Task: estimate the r2SCAN meta-GGA result for the barium tungsten oxide Ba13W10O39 (space group R-3m, No. 166).
Answer: magnetic moment per atom 0.00 μB/atom

Task: estimate the r2SCAN meta-GGA result for Y2MgSiO6 (space group P21/c, No. 14).
Answer: elastic shear modulus 114 GPa and modulus of elasticity 284 GPa